Computed values

SnPbSe2 in Pmc2_1, No. 26 | vdW-DF2 (remark: doubtful: it includes the strain energy of another functional's geometry) | mixing energy relative to SnSe and PbSe in the Pnma structure: 33.98 meV per atom